* TaO2Br [P4/mmm]: GGA-PBE (remark: doubtful) hole eff. mass (directional harmonic avg.) 1.887 m_0